Calculated properties

GGA-PBE gives As7 Mn3 Ni6 Pd5 [P-6] a theoretical gap between occupied and unoccupied bands at the sampled k-points (may overestimate the band gap, reported as 0 below 0.1 eV) of 0.00 eV.

GGA-PBE gives Ba2 Co1 Si3 [Fddd] a theoretical gap between occupied and unoccupied bands at the sampled k-points (may overestimate the band gap, reported as 0 below 0.1 eV) of 0.00 eV.

r2SCAN meta-GGA gives Co2 Li2 O3 [P4_32_12] a theoretical gap between occupied and unoccupied bands at the sampled k-points (may overestimate the band gap, reported as 0 below 0.1 eV) of 0.96 eV.

r2SCAN meta-GGA gives Fe8 Mn1 O16 Zn3 [P-4m2] a theoretical gap between occupied and unoccupied bands at the sampled k-points (may overestimate the band gap, reported as 0 below 0.1 eV) of 0.65 eV.

PBE+U predicts that Co1 Eu1 Ge1 [Pnma] has a theoretical gap between occupied and unoccupied bands at the sampled k-points (may overestimate the band gap, reported as 0 below 0.1 eV) of 0.00 eV.

r2SCAN meta-GGA gives Cr1 Li1 O4 Sb1 [P4_322] a theoretical gap between occupied and unoccupied bands at the sampled k-points (may overestimate the band gap, reported as 0 below 0.1 eV) of 0.39 eV.

GGA-PBE gives DyNiSn4 [Cmmm] (remark: 4f levels left out) a theoretical gap between occupied and unoccupied bands at the sampled k-points (may overestimate the band gap, reported as 0 below 0.1 eV) of 0.00 eV.

r2SCAN meta-GGA predicts that B1 F1 Mn2 O3 [Pnma] has a theoretical gap between occupied and unoccupied bands at the sampled k-points (may overestimate the band gap, reported as 0 below 0.1 eV) of 2.09 eV.

r2SCAN meta-GGA predicts that Rb2K4Mn2O5 [P42/mnm] has a theoretical gap between occupied and unoccupied bands at the sampled k-points (may overestimate the band gap, reported as 0 below 0.1 eV) of 0.53 eV.

PBE+U predicts that Co1 F6 Rb1 Rh1 [Imma] has a theoretical gap between occupied and unoccupied bands at the sampled k-points (may overestimate the band gap, reported as 0 below 0.1 eV) of 1.14 eV.

r2SCAN meta-GGA predicts that Ba1 Mn3 O9 Sn1 [P-6c2] has a theoretical gap between occupied and unoccupied bands at the sampled k-points (may overestimate the band gap, reported as 0 below 0.1 eV) of 0.51 eV.

PBE+U gives As7 Eu2 Os12 [P-6] a theoretical gap between occupied and unoccupied bands at the sampled k-points (may overestimate the band gap, reported as 0 below 0.1 eV) of 0.00 eV.

PBE+U gives K1 Mn3 O12 V4 [P1] a theoretical gap between occupied and unoccupied bands at the sampled k-points (may overestimate the band gap, reported as 0 below 0.1 eV) of 0.00 eV.

PBE+U gives Cu3 I6 O18 V1 [P-1] a theoretical gap between occupied and unoccupied bands at the sampled k-points (may overestimate the band gap, reported as 0 below 0.1 eV) of 0.62 eV.

r2SCAN meta-GGA gives Co1 Cr2 O6 Tl1 [C2/m] a theoretical gap between occupied and unoccupied bands at the sampled k-points (may overestimate the band gap, reported as 0 below 0.1 eV) of 0.91 eV.

PBE+U predicts that As2 Fe4 Gd1 [P4_2/mnm] has a theoretical gap between occupied and unoccupied bands at the sampled k-points (may overestimate the band gap, reported as 0 below 0.1 eV) of 0.00 eV.

PBE+U gives Cu2 Mn5 O14 Si4 [P-1] a theoretical gap between occupied and unoccupied bands at the sampled k-points (may overestimate the band gap, reported as 0 below 0.1 eV) of 1.49 eV.

PBE+U gives grattarolaite (Fe3PO7) [R3m] a theoretical gap between occupied and unoccupied bands at the sampled k-points (may overestimate the band gap, reported as 0 below 0.1 eV) of 2.69 eV.

r2SCAN meta-GGA predicts that Co1 Cu2 F4 [P4_122] has a theoretical gap between occupied and unoccupied bands at the sampled k-points (may overestimate the band gap, reported as 0 below 0.1 eV) of 0.64 eV.

PBE+U gives F3 Mn3 O4 Sb1 [R3] a theoretical gap between occupied and unoccupied bands at the sampled k-points (may overestimate the band gap, reported as 0 below 0.1 eV) of 2.31 eV.

GGA-PBE gives Ni17 Pr2 Si9 [Fmmm] (remark: 4f levels left out) a theoretical gap between occupied and unoccupied bands at the sampled k-points (may overestimate the band gap, reported as 0 below 0.1 eV) of 0.00 eV.

r2SCAN meta-GGA predicts that F6 K1 Mg1 Ni1 [Imma] has a theoretical gap between occupied and unoccupied bands at the sampled k-points (may overestimate the band gap, reported as 0 below 0.1 eV) of 1.02 eV.

GGA-PBE predicts that Er2 Li7 V3 [P2/m] (remark: 4f levels left out) has a theoretical gap between occupied and unoccupied bands at the sampled k-points (may overestimate the band gap, reported as 0 below 0.1 eV) of 0.00 eV.

PBE+U predicts that CaZn3Mn4O12 [Im-3] has a theoretical gap between occupied and unoccupied bands at the sampled k-points (may overestimate the band gap, reported as 0 below 0.1 eV) of 0.00 eV.

GGA-PBE gives La3Co4Pt2Ge6 [P4mm] a theoretical gap between occupied and unoccupied bands at the sampled k-points (may overestimate the band gap, reported as 0 below 0.1 eV) of 0.00 eV.

PBE+U gives Cr1 Li2 O3 [C2/c] a theoretical gap between occupied and unoccupied bands at the sampled k-points (may overestimate the band gap, reported as 0 below 0.1 eV) of 1.84 eV.

GGA-PBE gives Tm6Co2Sn [Immm] (remark: 4f levels left out) a theoretical gap between occupied and unoccupied bands at the sampled k-points (may overestimate the band gap, reported as 0 below 0.1 eV) of 0.00 eV.

r2SCAN meta-GGA gives Ag1 Mn7 O12 Rh2 [C2] a theoretical gap between occupied and unoccupied bands at the sampled k-points (may overestimate the band gap, reported as 0 below 0.1 eV) of 0.00 eV.

PBE+U predicts that Cu5FeO4 [Aea2] has a theoretical gap between occupied and unoccupied bands at the sampled k-points (may overestimate the band gap, reported as 0 below 0.1 eV) of 0.51 eV.

r2SCAN meta-GGA predicts that Co1 Cs1 F6 Rb2 [P-1] has a theoretical gap between occupied and unoccupied bands at the sampled k-points (may overestimate the band gap, reported as 0 below 0.1 eV) of 1.11 eV.

PBE+U predicts that KMnHf2F11 [P-1] has a theoretical gap between occupied and unoccupied bands at the sampled k-points (may overestimate the band gap, reported as 0 below 0.1 eV) of 5.47 eV.

PBE+U gives Gd2 O18 Sr6 W3 [R-3m] a theoretical gap between occupied and unoccupied bands at the sampled k-points (may overestimate the band gap, reported as 0 below 0.1 eV) of 3.14 eV.